Calculations on rutile TiO2 with 1 Mg for Ti and 1 O vacancy in 8 formula units (lowest arrangement found, (101) film clamped to the lattice of IrO2, space group P1, the ideal rutile cell's axes) with PBEsol on r2SCAN+rVV10 geometries (remark: not checked against measurements; for one orientation of the dopants) yield an average Born effective charge of Mg along the a axis of 2.39 e, a ⟨Z*bb⟩ of Mg of 2.34 e, a mean Mg Born charge Z* parallel to the c axis of 2.37 e, an average Born effective charge of Ti along the a axis of 5.70 e, a ⟨Z*bb⟩ of Ti of 5.46 e and a mean Ti Born charge Z* parallel to the c axis of 6.43 e.